DFT results

BiSSbTe2 (space group P2/m) by r2SCAN+D4 (remark: doubtful: it includes the strain energy of another functional's geometry) -> energy of mixing from Bi2Te2S and Sb2Te2S in the R-3m structure 2.334 meV/atom